Computed values

| Formula | Symmetry | System | Method | Result |
|---|---|---|---|---|
| ordered Cs0.75Na0.25Te | Immm | +1.6% uniaxial strain along [001] | DFT-LDA | computed minimum vertical band gap 0.628 eV |
| In1 Ni1 Sn1 | F-43m | - | RPA@r2SCAN | formation enthalpy -0.23 eV per atom |